{"compound": "triclinic Sc2GaTiO6", "space_group": "P1", "method": "r²SCAN+U", "formation enthalpy [eV per atom]": -3.25}
{"compound": "monoclinic WFeBi2", "space_group": "Pm", "method": "r²SCAN+rVV10", "formation enthalpy [eV per atom]": 0.09}